First-principles data

Compound	System	Method	Remark	ΔE_HOMO relative to the polar Pca2_1 phase, aligned at the anions [eV]	Anion-aligned conduction band edge, with the polar Pca21 phase's conduction band edge as zero [eV]
In/Nb-codoped ZrO2 in the antipolar Pbca phase, 12.5 cation% In and 12.5 cation% Nb	0 GPa, Zr24In4Nb4O64 quasirandom supercell, single configuration	HSE06 on r²SCAN+rVV10 geometries	not checked against measurements	-0.04	-0.10
Pb-doped antipolar orthorhombic Pbca Hf0.5Zr0.5O2 with 3.12% Pb on the cation sites and 1.56% charge-compensating O vacancies on the O sites	0 GPa, Zr16Hf15PbO63 quasirandom supercell, single configuration	HSE06 on r²SCAN+rVV10 geometries	not checked against measurements	0.00	0.05
t-phase HfO2 (P42/nmc) doped with 6.25% Al (cation-site basis) and 3.12% F (anion-site basis)	0 GPa, Hf30Al2O62F2 quasirandom supercell, single configuration	HSE06 on r²SCAN+rVV10 geometries	not checked against measurements	-0.06	-0.03
monoclinic Hf0.5Zr0.5O2 (P21/c) alloyed with Si at 3.12% of the metal sites	0 GPa, Zr16Hf15SiO64 quasirandom supercell, single configuration	HSE06 on r²SCAN+rVV10 geometries	not checked against measurements	0.05	-0.19